When an O atom (bonded to 2 Ga and 1 Zn at 1.88 to 2.09 Å) in amorphous phase of InGaZnO4 (270 K/ps quench) (quenched structure 4, no defects) is calculated with HSE06 on r2SCAN geometries (remark: such values missed their lab check; a learned potential made the glass), the quadrupole coupling C_Q of ¹⁷O is -3.99 MHz.